When the Σ5 (310)[001] symmetric tilt grain boundary in bcc Mo (elongated normal to the grain boundary at 0 K with transverse dimensions constrained, 26-site bicrystal of least width 3.2 Å, boundaries separated by 13 Å, 450 eV plane-wave cutoff, strain based on the clean bicrystal's length, positive values tensile) is calculated with RPBE (remark: not fully relaxed), the σn at ε = 14.25% is 18.4 GPa and the σn at ε = 15% is 18.4 GPa.
When the bcc W Σ9(114)[1-10] symmetric tilt grain boundary containing interstitial O (1 O atom per 0.21 nm² of GB, loaded normal to the GB at 0 K, lateral dimensions fixed, 34-site bicrystal, minimum width 4.5 Å, GB spacing 13 Å, strain relative to the clean bicrystal length, tension positive) is calculated with DFT (r2SCAN), the σn at ε = 14.25% is 27.7 GPa.
When substitutional Te at the Σ5(210)[001] symmetric tilt grain boundary in fcc Cu (1 Te atom per 0.14 nm² of GB, loaded normal to the GB at 0 K, lateral dimensions fixed, 30-site bicrystal, minimum width 3.6 Å, GB spacing 12 Å, strain relative to the clean bicrystal length, tension positive) is calculated with DFT (r2SCAN), the σn at ε = 0% is -13.2 GPa, the σn at ε = 3% is -6.3 GPa, the σn at ε = 6% is -0.8 GPa, the σn at ε = 9% is 3.5 GPa and the σn at ε = 12% is 6.8 GPa.